First-principles data

MnSiO$_{3}$ clinopyroxene | PBE+D3 (remark: D3 may have made this false) | formation energy per atom: -2.3 eV per atom; vs observed: MnSiO3 (P-1): formation enthalpy = -1320.9 kJ/mol (298 K)